HSE06 gives Ba3SiO (space group I4/mcm) a density of 4.945 g/cm^3, a mean NN distance of 2.849 Å, a cell length a of 7.550 Å, a c lattice constant of 10.75 Å and an average distance d_avg from Si to the 8 nearest atoms of 3.599 Å.
HSE06 gives the (110) surface plane of SrReF₆ (space group Fm3̄m) (film thickness 9.2 Å) a mean NN distance of 2.002 Å, a film thickness measured between the outermost atomic centers of 8.877 Å and a smallest interatomic separation of 1.892 Å.
HSE06 predicts that a neutral As vacancy (site 2 of 3) in GaAlBAs3 (space group Cm) (36-atom cell) has a computed maximum bandgap in the neighbourhood of the Fermi energy of 0.714 eV and a computed gap between the highest occupied and lowest unoccupied levels of 0.000 eV.
PBEsol gives the (10-10) surface of MgZnSSe (space group P63mc) (3.5 Å film) an E_surf of 0.40 J m-2.
PBEsol gives Sn incorporated on the Al sublattice in Ti₃AlC (space group R3̄m) (1 in every 7 substituted) an electronic DOS in a window of about ±0.4 eV centered on the Fermi energy of 0.709 states/eV per atom.
SOGGA predicts that Y2Au3Ge (space group Pmm2) has an electronic DOS in a window of about ±0.4 eV centered on the Fermi energy of 0.476 states/eV per atom.
PBEsol gives a neutral vacancy on the O sublattice (site 2 of 2) in ScCrO₃ (space group Pnma) (supercell size: 40 atoms) (remark: not the ground state) a M_tot per cell of 24 μ_B and a largest local magnetic moment (spin contribution) of 2.467 μ_B.
HSE06 predicts that the (001) surface plane of ZnO (space group Pnma) (film thickness 10.4 Å) has an E_surf of 0.58 J m-2.